1. RbKBr2F2 (Cmcm), +1.5% biaxial strain in the (100) plane: DFT (PBEsol) average volume per atom 25.5 Å^3/atom